Computed values

BaPbF6 (space group R-3m)
functional: MACE-MPA-0 (machine-learned potential)
lowest optical phonon at the zone centre (negative if imaginary): 24.53 cm⁻¹